Relaxed structures from a DFT study of an adlayer of CHC on Al/Cu-terminated η2-CuAl(001) (axes b < c < a)

They can include metastable forms and reference structures, such as a clean host or a free molecule. Learned potentials proposed many of the starting structures, and made any amorphous part.

A slab (Al60C26Cu55H13), relaxed in rev-vdW-DF2 with the first 80 atoms held:
154
Lattice="11.861 0 0 -5.7262 10.3872 0 0 0 30" pbc="T T F"
Al 3.222 1.439 6
Cu 5.719 1.651 6.026
Al -0.295 3.516 6
Cu 2.202 3.728 6.026
Al 8.048 5.594 6
Cu -1.315 5.806 6.026
Al 4.531 7.671 6
Cu 7.028 7.883 6.026
Al 1.013 9.749 6
Cu 3.511 9.961 6.026
Al 8.217 1.863 6.053
Al 4.699 3.94 6.053
Al 1.182 6.018 6.053
Al -2.335 8.095 6.053
Al 6.008 10.173 6.053
Cu 1.074 1.818 7.314
Cu 9.417 3.895 7.314
Cu 5.9 5.973 7.314
Cu 2.382 8.05 7.314
Cu -1.135 10.128 7.314
Cu 10.333 1.429 7.399
Cu 6.815 3.507 7.399
Cu 3.298 5.584 7.399
Cu -0.219 7.662 7.399
Cu -3.737 9.739 7.399
Al 5.745 1.694 8.638
Al 2.228 3.772 8.638
Al -1.29 5.849 8.638
Al 7.054 7.926 8.638
Al 3.536 10.004 8.638
Al 2.954 0.985 8.86
Al -0.563 3.063 8.86
Al 7.78 5.14 8.86
Al 4.263 7.217 8.86
Al 0.745 9.295 8.86
Al 0.163 0.276 9.083
Al 8.507 2.353 9.083
Al 4.989 4.431 9.083
Al 1.472 6.508 9.083
Al -2.046 8.586 9.083
Cu 7.436 0.541 10.321
Cu 3.919 2.618 10.321
Cu 0.401 4.696 10.321
Cu -3.116 6.773 10.321
Cu 5.227 8.851 10.321
Cu 4.834 0.152 10.406
Cu 1.317 2.229 10.406
Cu -2.201 4.307 10.406
Cu 6.143 6.384 10.406
Cu 2.625 8.462 10.406
Al 9.552 0.107 11.668
Cu 0.189 0.319 11.694
Al 2.686 0.531 11.72
Al 6.035 2.185 11.668
Cu 8.532 2.397 11.694
Al -0.832 2.608 11.72
Al 2.517 4.262 11.668
Cu 5.015 4.474 11.694
Al 7.512 4.686 11.72
Al -1 6.34 11.668
Cu 1.497 6.551 11.694
Al 3.995 6.763 11.72
Al -4.518 8.417 11.668
Cu -2.02 8.629 11.694
Al 0.477 8.841 11.72
Cu 7.404 0.486 12.982
Cu 3.886 2.564 12.982
Cu 0.369 4.641 12.982
Cu -3.148 6.718 12.982
Cu 5.195 8.796 12.982
Cu 4.802 0.097 13.067
Cu 1.284 2.175 13.067
Cu -2.233 4.252 13.067
Cu 6.111 6.33 13.067
Cu 2.593 8.407 13.067
Al 0.214 0.362 14.305
Al 8.557 2.44 14.305
Al 5.04 4.517 14.305
Al 1.523 6.595 14.305
Al -1.995 8.672 14.305
Al 5.777 1.711 14.521
Al 3.539 10.057 14.538
Al 2.21 3.775 14.622
Al -1.198 5.855 14.561
Al 4.172 7.255 14.588
Al 7.084 7.909 14.586
Al 2.976 0.997 14.694
Al 7.809 5.187 14.691
Al 0.766 9.317 14.749
Al -0.547 3.061 14.847
Cu 4.153 2.921 15.948
Cu 6.8 3.364 15.904
Cu 5.414 9.214 15.912
Cu -3.881 9.649 15.94
Cu 7.61 0.865 15.98
Cu 3.232 5.491 16.001
Cu -0.203 7.486 16.017
Cu 10.168 1.239 16.122
Cu -2.793 7.105 16.058
Cu 0.653 5.019 16.213
Cu 5.621 6.716 16.409
Cu 7.712 5.539 17.18
Cu 2.969 1.128 17.266
Al -1.619 9.051 17.283
Cu 0.896 9.386 17.299
Cu -0.493 3.073 17.384
Al -1.528 5.553 17.579
C 5.313 8.403 17.658
C 7.461 3.635 17.75
Al 5.016 4.503 17.831
Al 8.937 2.37 17.928
C 4.461 2.493 17.915
C -3.437 9.678 17.881
Al 6.176 1.473 17.992
C 2.161 5.501 18.037
Al 3.999 9.898 17.973
C 3.531 5.787 18.072
H 3.81 6.827 18.276
Al 1.707 3.619 18.436
Al 1.107 7.128 18.387
C 6.042 7.55 18.383
Al -3.822 7.741 18.445
C 2.36 8.907 18.612
C 6.761 4.373 18.695
C -0.455 10.027 18.738
C 3.367 2.55 18.785
C 1.862 0.111 18.919
C -1.628 3.789 18.869
Al 0.336 1.375 19.045
C -0.779 6.543 19.128
H 5.686 7.058 19.304
C 7.848 1.509 19.395
C 10.589 0.203 19.682
H 7.138 4.496 19.727
C 2.256 8.175 19.692
H 3.464 2.023 19.755
H 2.434 0.024 19.871
C -0.761 10.14 19.94
C -2.007 3.895 20.048
C -0.296 7.039 20.162
C 0.896 2.752 20.421
C -3.497 7.515 20.363
C 7.337 1.377 20.512
H 2.9 8.024 20.567
C 10.754 0.472 20.878
C 1.341 3.786 20.927
H -1.087 10.197 20.961
H 9.503 4.035 21.052
H -0.116 7.453 21.135
H 1.711 4.666 21.419
H 6.929 1.204 21.488
C -3.455 7.363 21.576
H 10.91 0.707 21.914
H -3.416 7.232 22.639

A slab (Al60C26Cu55H13), relaxed in rev-vdW-DF2 with the first 80 atoms held:
154
Lattice="11.861 0 0 -5.7262 10.3872 0 0 0 30" pbc="T T F"
Al 3.222 1.439 6
Cu 5.719 1.651 6.026
Al -0.295 3.516 6
Cu 2.202 3.728 6.026
Al 8.048 5.594 6
Cu -1.315 5.806 6.026
Al 4.531 7.671 6
Cu 7.028 7.883 6.026
Al 1.013 9.749 6
Cu 3.511 9.961 6.026
Al 8.217 1.863 6.053
Al 4.699 3.94 6.053
Al 1.182 6.018 6.053
Al -2.335 8.095 6.053
Al 6.008 10.173 6.053
Cu 1.074 1.818 7.314
Cu 9.417 3.895 7.314
Cu 5.9 5.973 7.314
Cu 2.382 8.05 7.314
Cu -1.135 10.128 7.314
Cu 10.333 1.429 7.399
Cu 6.815 3.507 7.399
Cu 3.298 5.584 7.399
Cu -0.219 7.662 7.399
Cu -3.737 9.739 7.399
Al 5.745 1.694 8.638
Al 2.228 3.772 8.638
Al -1.29 5.849 8.638
Al 7.054 7.926 8.638
Al 3.536 10.004 8.638
Al 2.954 0.985 8.86
Al -0.563 3.063 8.86
Al 7.78 5.14 8.86
Al 4.263 7.217 8.86
Al 0.745 9.295 8.86
Al 0.163 0.276 9.083
Al 8.507 2.353 9.083
Al 4.989 4.431 9.083
Al 1.472 6.508 9.083
Al -2.046 8.586 9.083
Cu 7.436 0.541 10.321
Cu 3.919 2.618 10.321
Cu 0.401 4.696 10.321
Cu -3.116 6.773 10.321
Cu 5.227 8.851 10.321
Cu 4.834 0.152 10.406
Cu 1.317 2.229 10.406
Cu -2.201 4.307 10.406
Cu 6.143 6.384 10.406
Cu 2.625 8.462 10.406
Al 9.552 0.107 11.668
Cu 0.189 0.319 11.694
Al 2.686 0.531 11.72
Al 6.035 2.185 11.668
Cu 8.532 2.397 11.694
Al -0.832 2.608 11.72
Al 2.517 4.262 11.668
Cu 5.015 4.474 11.694
Al 7.512 4.686 11.72
Al -1 6.34 11.668
Cu 1.497 6.551 11.694
Al 3.995 6.763 11.72
Al -4.518 8.417 11.668
Cu -2.02 8.629 11.694
Al 0.477 8.841 11.72
Cu 7.404 0.486 12.982
Cu 3.886 2.564 12.982
Cu 0.369 4.641 12.982
Cu -3.148 6.718 12.982
Cu 5.195 8.796 12.982
Cu 4.802 0.097 13.067
Cu 1.284 2.175 13.067
Cu -2.233 4.252 13.067
Cu 6.111 6.33 13.067
Cu 2.593 8.407 13.067
Al 0.214 0.362 14.305
Al 8.557 2.44 14.305
Al 5.04 4.517 14.305
Al 1.523 6.595 14.305
Al -1.995 8.672 14.305
Al 3.519 10.1 14.5
Al 5.806 1.625 14.599
Al 2.229 3.793 14.611
Al -1.188 5.836 14.613
Al 2.956 0.995 14.681
Al 7.812 5.128 14.65
Al 4.229 7.28 14.65
Al 6.964 7.834 14.705
Al -0.486 3.116 14.763
Al 0.791 9.328 14.753
Cu 10.197 1.382 15.946
Cu 4.116 2.895 15.921
Cu 6.785 3.317 15.906
Cu -3.861 9.601 15.887
Cu 3.264 5.545 16
Cu -0.259 7.551 16.018
Cu 5.314 9.341 15.968
Cu -2.898 7.064 16.073
Cu 7.697 0.834 16.196
Cu 0.775 5.036 16.332
Cu 5.466 7.017 16.769
Cu 7.496 5.469 17.116
Cu 2.767 1.147 17.255
Cu -0.584 3.202 17.27
Cu 0.665 9.544 17.299
Al -1.8 8.948 17.423
Al -1.535 5.701 17.572
Al 4.905 4.447 17.738
Al 8.976 2.38 17.841
C 7.356 3.478 17.806
C 2.042 5.694 17.832
C 4.816 8.893 17.845
Al -0.288 0.609 17.857
C 4.302 2.457 17.898
C -3.605 9.643 17.871
C 3.398 5.667 18.161
Al 2.988 9.647 18.25
Al 6.067 1.604 18.336
Al 1.076 7.334 18.389
Al 7.577 7.733 18.394
Al 1.57 3.764 18.578
C 5.602 8.061 18.602
C 1.453 0.18 18.693
C 3.176 2.566 18.723
C -1.704 3.908 18.74
C 6.639 4.334 18.655
H 3.752 6.483 18.815
C -0.555 9.965 18.784
C -0.761 6.63 19.16
C 9.615 0.709 19.349
H 5.208 7.594 19.525
H 1.762 0.346 19.74
H 3.234 2.073 19.716
H 6.946 4.538 19.693
C 2.186 8.155 19.833
C -2.126 4.218 19.867
C 10.489 1.264 20.034
C -0.937 10.086 19.959
C 6.762 1.746 20.171
C -3.784 7.335 20.248
C -0.46 7.065 20.274
C 1.078 3.869 20.474
H -0.674 1.842 20.627
C 2.835 8.692 20.731
H 9.324 4.545 20.805
H -1.3 10.219 20.961
C 7.144 1.892 21.325
H -0.211 7.433 21.251
C -3.645 7.144 21.449
H 3.404 9.172 21.503
C 0.889 3.803 21.681
H 7.473 2.012 22.338
H -3.529 6.981 22.502
H 0.736 3.776 22.742

A slab (Al60C26Cu55H13), relaxed in rev-vdW-DF2 with the first 80 atoms held:
154
Lattice="11.861 0 0 -5.7262 10.3872 0 0 0 30" pbc="T T F"
Al 3.222 1.439 6
Cu 5.719 1.651 6.026
Al -0.295 3.516 6
Cu 2.202 3.728 6.026
Al 8.048 5.594 6
Cu -1.315 5.806 6.026
Al 4.531 7.671 6
Cu 7.028 7.883 6.026
Al 1.013 9.749 6
Cu 3.511 9.961 6.026
Al 8.217 1.863 6.053
Al 4.699 3.94 6.053
Al 1.182 6.018 6.053
Al -2.335 8.095 6.053
Al 6.008 10.173 6.053
Cu 1.074 1.818 7.314
Cu 9.417 3.895 7.314
Cu 5.9 5.973 7.314
Cu 2.382 8.05 7.314
Cu -1.135 10.128 7.314
Cu 10.333 1.429 7.399
Cu 6.815 3.507 7.399
Cu 3.298 5.584 7.399
Cu -0.219 7.662 7.399
Cu -3.737 9.739 7.399
Al 5.745 1.694 8.638
Al 2.228 3.772 8.638
Al -1.29 5.849 8.638
Al 7.054 7.926 8.638
Al 3.536 10.004 8.638
Al 2.954 0.985 8.86
Al -0.563 3.063 8.86
Al 7.78 5.14 8.86
Al 4.263 7.217 8.86
Al 0.745 9.295 8.86
Al 0.163 0.276 9.083
Al 8.507 2.353 9.083
Al 4.989 4.431 9.083
Al 1.472 6.508 9.083
Al -2.046 8.586 9.083
Cu 7.436 0.541 10.321
Cu 3.919 2.618 10.321
Cu 0.401 4.696 10.321
Cu -3.116 6.773 10.321
Cu 5.227 8.851 10.321
Cu 4.834 0.152 10.406
Cu 1.317 2.229 10.406
Cu -2.201 4.307 10.406
Cu 6.143 6.384 10.406
Cu 2.625 8.462 10.406
Al 9.552 0.107 11.668
Cu 0.189 0.319 11.694
Al 2.686 0.531 11.72
Al 6.035 2.185 11.668
Cu 8.532 2.397 11.694
Al -0.832 2.608 11.72
Al 2.517 4.262 11.668
Cu 5.015 4.474 11.694
Al 7.512 4.686 11.72
Al -1 6.34 11.668
Cu 1.497 6.551 11.694
Al 3.995 6.763 11.72
Al -4.518 8.417 11.668
Cu -2.02 8.629 11.694
Al 0.477 8.841 11.72
Cu 7.404 0.486 12.982
Cu 3.886 2.564 12.982
Cu 0.369 4.641 12.982
Cu -3.148 6.718 12.982
Cu 5.195 8.796 12.982
Cu 4.802 0.097 13.067
Cu 1.284 2.175 13.067
Cu -2.233 4.252 13.067
Cu 6.111 6.33 13.067
Cu 2.593 8.407 13.067
Al 0.214 0.362 14.305
Al 8.557 2.44 14.305
Al 5.04 4.517 14.305
Al 1.523 6.595 14.305
Al -1.995 8.672 14.305
Al -1.26 5.926 14.471
Al 3.521 10.12 14.538
Al 2.948 0.954 14.588
Al 5.808 1.662 14.585
Al 2.207 3.834 14.558
Al 7.85 5.058 14.64
Al 4.19 7.26 14.637
Al -0.565 3.077 14.815
Al 0.813 9.348 14.809
Al 6.92 7.61 14.925
Cu -3.833 9.515 15.821
Cu 4.103 2.905 15.873
Cu 5.382 9.342 15.902
Cu 6.697 3.326 16.033
Cu 0.485 5.05 16.019
Cu 3.245 5.498 16.022
Cu -0.226 7.527 15.991
Cu 10.156 1.385 16.147
Cu -2.785 7.072 16.072
Cu 7.67 0.833 16.264
Cu 5.217 7.037 16.84
Cu 2.792 1.076 17.02
Cu 7.38 5.704 16.96
Cu -0.548 3.165 17.502
Al -1.628 8.877 17.456
Cu 0.843 9.38 17.51
Al 1.879 3.675 17.648
Al -1.507 5.694 17.599
C 3.596 2.707 17.753
C 7.387 3.853 17.793
C 5.027 8.918 17.774
C -3.393 9.631 17.789
Al -0.155 0.565 18.028
Al 8.785 2.482 18.02
C 2.409 5.516 18.034
Al 1.043 6.895 18.04
Al 3.338 9.926 17.953
Al 5.116 4.387 18.064
Al 6.14 1.506 18.229
C 3.756 5.798 18.222
Al -4.133 7.771 18.389
C 1.702 0.2 18.6
C 5.802 8.17 18.617
C 6.892 4.738 18.744
H 3.974 6.757 18.71
C 4.502 2.523 18.796
C -1.896 4.026 18.812
C -0.491 10.008 18.923
C 2.03 8.526 18.953
C 0.616 2.923 19.094
C -0.632 6.516 19.213
C 10.004 0.459 19.505
H 2.133 0.498 19.576
C 7.707 1.815 19.643
H 5.389 7.832 19.593
H 7.422 4.94 19.688
H 4.135 2.378 19.835
C -2.222 4.137 20.006
C 2.547 8.491 20.082
C -0.922 9.938 20.084
C 1.117 3.021 20.216
C -0.21 6.883 20.312
C -3.567 7.478 20.253
C 10.77 0.687 20.445
C 7.136 1.594 20.714
H 9.384 4.25 21.043
H 3.055 8.498 21.029
H -1.403 9.849 21.041
H 1.559 3.118 21.19
H -0.437 0.924 21.262
H 0.137 7.244 21.26
C -3.379 7.351 21.456
H 6.642 1.389 21.644
H -3.215 7.228 22.509

A slab (Al60C26Cu55H13), relaxed in rev-vdW-DF2 with the first 80 atoms held:
154
Lattice="11.861 0 0 -5.7262 10.3872 0 0 0 30" pbc="T T F"
Al 3.222 1.439 6
Cu 5.719 1.651 6.026
Al -0.295 3.516 6
Cu 2.202 3.728 6.026
Al 8.048 5.594 6
Cu -1.315 5.806 6.026
Al 4.531 7.671 6
Cu 7.028 7.883 6.026
Al 1.013 9.749 6
Cu 3.511 9.961 6.026
Al 8.217 1.863 6.053
Al 4.699 3.94 6.053
Al 1.182 6.018 6.053
Al -2.335 8.095 6.053
Al 6.008 10.173 6.053
Cu 1.074 1.818 7.314
Cu 9.417 3.895 7.314
Cu 5.9 5.973 7.314
Cu 2.382 8.05 7.314
Cu -1.135 10.128 7.314
Cu 10.333 1.429 7.399
Cu 6.815 3.507 7.399
Cu 3.298 5.584 7.399
Cu -0.219 7.662 7.399
Cu -3.737 9.739 7.399
Al 5.745 1.694 8.638
Al 2.228 3.772 8.638
Al -1.29 5.849 8.638
Al 7.054 7.926 8.638
Al 3.536 10.004 8.638
Al 2.954 0.985 8.86
Al -0.563 3.063 8.86
Al 7.78 5.14 8.86
Al 4.263 7.217 8.86
Al 0.745 9.295 8.86
Al 0.163 0.276 9.083
Al 8.507 2.353 9.083
Al 4.989 4.431 9.083
Al 1.472 6.508 9.083
Al -2.046 8.586 9.083
Cu 7.436 0.541 10.321
Cu 3.919 2.618 10.321
Cu 0.401 4.696 10.321
Cu -3.116 6.773 10.321
Cu 5.227 8.851 10.321
Cu 4.834 0.152 10.406
Cu 1.317 2.229 10.406
Cu -2.201 4.307 10.406
Cu 6.143 6.384 10.406
Cu 2.625 8.462 10.406
Al 9.552 0.107 11.668
Cu 0.189 0.319 11.694
Al 2.686 0.531 11.72
Al 6.035 2.185 11.668
Cu 8.532 2.397 11.694
Al -0.832 2.608 11.72
Al 2.517 4.262 11.668
Cu 5.015 4.474 11.694
Al 7.512 4.686 11.72
Al -1 6.34 11.668
Cu 1.497 6.551 11.694
Al 3.995 6.763 11.72
Al -4.518 8.417 11.668
Cu -2.02 8.629 11.694
Al 0.477 8.841 11.72
Cu 7.404 0.486 12.982
Cu 3.886 2.564 12.982
Cu 0.369 4.641 12.982
Cu -3.148 6.718 12.982
Cu 5.195 8.796 12.982
Cu 4.802 0.097 13.067
Cu 1.284 2.175 13.067
Cu -2.233 4.252 13.067
Cu 6.111 6.33 13.067
Cu 2.593 8.407 13.067
Al 0.214 0.362 14.305
Al 8.557 2.44 14.305
Al 5.04 4.517 14.305
Al 1.523 6.595 14.305
Al -1.995 8.672 14.305
Al -1.222 5.865 14.543
Al 3.55 10.113 14.474
Al 5.788 1.661 14.58
Al 2.224 3.774 14.643
Al 7.841 5.125 14.619
Al 4.189 7.226 14.611
Al 2.981 0.996 14.691
Al -0.55 3.081 14.782
Al 6.965 7.766 14.79
Al 0.802 9.322 14.761
Cu 6.762 3.376 15.881
Cu 5.351 9.326 15.901
Cu -3.873 9.63 15.905
Cu 4.161 2.891 15.993
Cu -0.273 7.536 15.971
Cu 7.673 0.827 16.072
Cu 10.144 1.328 16.097
Cu 3.22 5.494 16.067
Cu -2.814 7.173 16.06
Cu 0.595 5.049 16.18
Cu 5.325 6.979 16.714
Cu 7.484 5.729 16.994
Cu 2.849 1.135 17.249
Cu -0.767 3.241 17.284
Al -1.664 9.14 17.344
Cu 0.777 9.476 17.349
Al -1.625 5.664 17.566
C 7.237 3.866 17.689
C 4.853 8.721 17.696
Al 3.362 9.971 17.848
Al 8.573 2.444 17.862
Al 4.88 4.39 17.854
C -3.527 9.71 17.9
C 4.282 2.432 18.038
C 2.078 5.56 18.066
Al 0.876 7.092 18.11
C 3.458 5.735 18.194
Al 1.466 3.677 18.327
Al -4.209 7.835 18.384
C 6.658 4.695 18.605
H 3.79 6.707 18.576
C 5.671 8.09 18.553
Al 5.546 0.984 18.725
C -1.968 3.905 18.722
C 1.585 0.184 18.821
Al -0.028 1.362 18.769
C 3.076 2.577 18.757
C 1.784 8.824 18.911
C -0.85 6.61 19.167
C 7.486 1.755 19.433
C 9.986 0.419 19.485
H 7.035 4.86 19.629
H 5.318 7.776 19.558
H 2.05 0.209 19.826
H 3.04 2.114 19.756
C 9.564 4.102 19.906
C 2.149 8.55 20.07
C 0.502 2.747 20.179
C -0.657 7.271 20.19
C -3.784 7.382 20.252
C 4.68 0.294 20.369
C 10.453 0.634 20.61
C 7.048 1.721 20.587
C 0.938 3.758 20.739
H 9.258 4.311 20.914
H -0.545 7.961 21.008
H 2.551 8.357 21.048
H 1.285 4.609 21.295
C -3.731 7.096 21.441
C -1.651 10.296 21.363
H 10.824 0.83 21.599
H 6.664 1.653 21.587
H -2.217 9.937 22.2
H -3.674 6.854 22.484

A slab (Al60C30Cu55H15), relaxed in rev-vdW-DF2 with the first 80 atoms held:
160
Lattice="11.861 0 0 -5.7262 10.3872 0 0 0 30" pbc="T T F"
Al 3.222 1.439 6
Cu 5.719 1.651 6.026
Al -0.295 3.516 6
Cu 2.202 3.728 6.026
Al 8.048 5.594 6
Cu -1.315 5.806 6.026
Al 4.531 7.671 6
Cu 7.028 7.883 6.026
Al 1.013 9.749 6
Cu 3.511 9.961 6.026
Al 8.217 1.863 6.053
Al 4.699 3.94 6.053
Al 1.182 6.018 6.053
Al -2.335 8.095 6.053
Al 6.008 10.173 6.053
Cu 1.074 1.818 7.314
Cu 9.417 3.895 7.314
Cu 5.9 5.973 7.314
Cu 2.382 8.05 7.314
Cu -1.135 10.128 7.314
Cu 10.333 1.429 7.399
Cu 6.815 3.507 7.399
Cu 3.298 5.584 7.399
Cu -0.219 7.662 7.399
Cu -3.737 9.739 7.399
Al 5.745 1.694 8.638
Al 2.228 3.772 8.638
Al -1.29 5.849 8.638
Al 7.054 7.926 8.638
Al 3.536 10.004 8.638
Al 2.954 0.985 8.86
Al -0.563 3.063 8.86
Al 7.78 5.14 8.86
Al 4.263 7.217 8.86
Al 0.745 9.295 8.86
Al 0.163 0.276 9.083
Al 8.507 2.353 9.083
Al 4.989 4.431 9.083
Al 1.472 6.508 9.083
Al -2.046 8.586 9.083
Cu 7.436 0.541 10.321
Cu 3.919 2.618 10.321
Cu 0.401 4.696 10.321
Cu -3.116 6.773 10.321
Cu 5.227 8.851 10.321
Cu 4.834 0.152 10.406
Cu 1.317 2.229 10.406
Cu -2.201 4.307 10.406
Cu 6.143 6.384 10.406
Cu 2.625 8.462 10.406
Al 9.552 0.107 11.668
Cu 0.189 0.319 11.694
Al 2.686 0.531 11.72
Al 6.035 2.185 11.668
Cu 8.532 2.397 11.694
Al -0.832 2.608 11.72
Al 2.517 4.262 11.668
Cu 5.015 4.474 11.694
Al 7.512 4.686 11.72
Al -1 6.34 11.668
Cu 1.497 6.551 11.694
Al 3.995 6.763 11.72
Al -4.518 8.417 11.668
Cu -2.02 8.629 11.694
Al 0.477 8.841 11.72
Cu 7.404 0.486 12.982
Cu 3.886 2.564 12.982
Cu 0.369 4.641 12.982
Cu -3.148 6.718 12.982
Cu 5.195 8.796 12.982
Cu 4.802 0.097 13.067
Cu 1.284 2.175 13.067
Cu -2.233 4.252 13.067
Cu 6.111 6.33 13.067
Cu 2.593 8.407 13.067
Al 0.214 0.362 14.305
Al 8.557 2.44 14.305
Al 5.04 4.517 14.305
Al 1.523 6.595 14.305
Al -1.995 8.672 14.305
Al -1.289 5.907 14.517
Al 7.155 8.051 14.493
Al 5.723 1.698 14.608
Al -0.52 3.043 14.712
Al 2.212 3.727 14.685
Al 0.785 9.396 14.674
Al 3.575 9.904 14.689
Al 2.993 1.051 14.849
Al 4.403 7.253 14.765
Al 7.742 5.358 14.875
Cu -0.23 7.585 15.785
Cu 6.786 3.386 15.898
Cu 3.2 5.485 15.896
Cu 7.676 0.893 16
Cu 10.117 1.404 16.007
Cu 0.421 4.922 16.115
Cu -3.678 9.511 16.112
Cu 4.123 2.989 16.211
Cu -2.275 4.202 16.159
Cu 5.415 9.219 16.289
Cu -2.677 6.974 16.41
Cu 6.612 6.95 16.597
Cu 3.741 7.567 17.14
Cu 1.215 9.171 17.084
Al -1.356 9.135 17.25
Cu 2.586 1.232 17.425
Al 1.483 6.798 17.378
Al 0.117 0.975 17.492
C 8.922 1.045 17.696
C 5.948 2.903 17.66
Al 4.93 5.502 17.772
C 4.843 3.589 18.14
Al 7.944 3.745 18.055
C 0.748 4.749 18.113
C 6.406 9.323 18.065
C -4.187 9.841 18.105
Al -1.4 5.227 18.289
C -2.056 7.281 18.302
C 4.394 0.341 18.421
Al 3.46 9.607 18.393
C 6.699 6.332 18.488
C 8.6 1.978 18.658
Al 6.428 1.289 18.788
Al 1.453 3.021 18.857
C 0.862 5.833 18.947
H 4.239 3.168 18.966
C 1.246 9.52 18.975
H -3.55 9.67 18.986
C 7.326 5.318 19.101
C 4.053 6.982 19.079
C 3.739 1.016 19.265
C -0.218 1.764 19.267
C -1.911 7.904 19.37
Al 5.993 7.961 19.482
H 8.914 1.799 19.703
H 1.003 5.769 20.037
H 3.516 1.496 20.21
C -1.753 4.864 20.181
H 7.504 5.354 20.189
C 3.683 6.543 20.185
C 1.276 9.466 20.215
C 4.274 9.622 20.189
H -1.818 8.376 20.331
C -0.221 2.218 20.412
C 6.296 1.913 20.648
C 2.353 3.439 20.555
H 3.353 6.146 21.127
C 7.002 7.944 21.158
H 1.329 9.482 21.287
C 4.671 9.683 21.346
H -0.276 2.607 21.409
C -2.043 4.745 21.363
C 2.918 3.554 21.634
C 6.319 2.362 21.785
C -4.178 7.889 22.172
H 5.071 9.726 22.34
H -2.318 4.629 22.393
H 3.437 3.648 22.567
H 6.341 2.762 22.78
H -3.583 7.84 23.062

A slab (Al60C30Cu55H15), relaxed in rev-vdW-DF2 with the first 80 atoms held:
160
Lattice="11.861 0 0 -5.7262 10.3872 0 0 0 30" pbc="T T F"
Al 3.222 1.439 6
Cu 5.719 1.651 6.026
Al -0.295 3.516 6
Cu 2.202 3.728 6.026
Al 8.048 5.594 6
Cu -1.315 5.806 6.026
Al 4.531 7.671 6
Cu 7.028 7.883 6.026
Al 1.013 9.749 6
Cu 3.511 9.961 6.026
Al 8.217 1.863 6.053
Al 4.699 3.94 6.053
Al 1.182 6.018 6.053
Al -2.335 8.095 6.053
Al 6.008 10.173 6.053
Cu 1.074 1.818 7.314
Cu 9.417 3.895 7.314
Cu 5.9 5.973 7.314
Cu 2.382 8.05 7.314
Cu -1.135 10.128 7.314
Cu 10.333 1.429 7.399
Cu 6.815 3.507 7.399
Cu 3.298 5.584 7.399
Cu -0.219 7.662 7.399
Cu -3.737 9.739 7.399
Al 5.745 1.694 8.638
Al 2.228 3.772 8.638
Al -1.29 5.849 8.638
Al 7.054 7.926 8.638
Al 3.536 10.004 8.638
Al 2.954 0.985 8.86
Al -0.563 3.063 8.86
Al 7.78 5.14 8.86
Al 4.263 7.217 8.86
Al 0.745 9.295 8.86
Al 0.163 0.276 9.083
Al 8.507 2.353 9.083
Al 4.989 4.431 9.083
Al 1.472 6.508 9.083
Al -2.046 8.586 9.083
Cu 7.436 0.541 10.321
Cu 3.919 2.618 10.321
Cu 0.401 4.696 10.321
Cu -3.116 6.773 10.321
Cu 5.227 8.851 10.321
Cu 4.834 0.152 10.406
Cu 1.317 2.229 10.406
Cu -2.201 4.307 10.406
Cu 6.143 6.384 10.406
Cu 2.625 8.462 10.406
Al 9.552 0.107 11.668
Cu 0.189 0.319 11.694
Al 2.686 0.531 11.72
Al 6.035 2.185 11.668
Cu 8.532 2.397 11.694
Al -0.832 2.608 11.72
Al 2.517 4.262 11.668
Cu 5.015 4.474 11.694
Al 7.512 4.686 11.72
Al -1 6.34 11.668
Cu 1.497 6.551 11.694
Al 3.995 6.763 11.72
Al -4.518 8.417 11.668
Cu -2.02 8.629 11.694
Al 0.477 8.841 11.72
Cu 7.404 0.486 12.982
Cu 3.886 2.564 12.982
Cu 0.369 4.641 12.982
Cu -3.148 6.718 12.982
Cu 5.195 8.796 12.982
Cu 4.802 0.097 13.067
Cu 1.284 2.175 13.067
Cu -2.233 4.252 13.067
Cu 6.111 6.33 13.067
Cu 2.593 8.407 13.067
Al 0.214 0.362 14.305
Al 8.557 2.44 14.305
Al 5.04 4.517 14.305
Al 1.523 6.595 14.305
Al -1.995 8.672 14.305
Al 5.78 1.675 14.555
Al 2.24 3.754 14.591
Al 7.079 7.88 14.642
Al 0.745 9.348 14.586
Al 2.953 1 14.723
Al -1.3 5.796 14.738
Al 4.375 7.239 14.727
Al 3.513 9.891 14.721
Al -0.468 3.146 14.772
Al 7.795 5.186 14.906
Cu 10.25 1.358 15.839
Cu 3.182 5.507 15.878
Cu -0.164 7.561 15.895
Cu 7.675 1.009 16.004
Cu 6.543 3.427 16.017
Cu -3.777 9.507 16.028
Cu 4.154 2.816 16.052
Cu 0.731 5.113 16.204
Cu 5.419 9.29 16.193
Cu -2.991 7.021 16.326
Cu 3.167 8.053 16.738
Cu 0.998 9.424 16.983
Al -1.513 9.157 17.144
Cu 2.823 1.061 17.23
Cu -0.849 3.54 17.21
Al 0.306 1.246 17.337
Al 8.592 3.409 17.399
Cu 6.862 5.572 17.465
C 2.455 4.879 17.645
C 5.405 3.149 17.756
C 6.595 9.294 17.759
C 8.543 1.477 17.919
Al 4.316 6.017 17.92
H 9.597 1.116 18.029
C 7.492 0.552 18.11
C -2.27 7.224 18.143
Al 1.061 7.278 18.085
C -4.275 10.162 18.163
C 1.347 5.365 18.328
Al 3.315 3.255 18.37
C 5.294 4.374 18.459
C 4.288 0.213 18.64
Al 6.005 1.576 18.841
C -0.198 2.506 18.827
Al -1.727 5.207 18.784
Al 6.399 7.686 18.933
Al 2.717 9.348 18.904
C 8.087 4.646 18.979
H -3.779 10.034 19.135
H 0.973 4.789 19.186
C -1.973 7.616 19.295
H 5.612 4.389 19.515
C 4.619 7.133 19.683
C 4.263 0.226 19.886
C 1.092 8.175 19.861
C -0.215 2.443 20.057
C 8.164 4.767 20.214
C 3.821 6.359 20.23
C 4.066 9.861 20.18
C 3.083 3.056 20.295
H -1.725 7.951 20.282
C -0.913 5.363 20.556
C 6.383 1.956 20.725
H 3.108 5.732 20.742
C 7.323 7.849 20.661
C 1.268 8.921 20.829
H 4.179 0.311 20.954
H -0.223 2.434 21.128
C 4.882 10.115 21.052
H 8.167 4.916 21.277
C 2.918 3.021 21.505
C -0.414 5.518 21.661
H 1.406 9.591 21.659
C -4.089 7.976 21.791
H 5.636 10.28 21.795
C 6.704 2.127 21.892
H 2.796 2.98 22.57
H 0.044 5.654 22.621
H -3.691 8.071 22.783
H 6.992 2.303 22.91
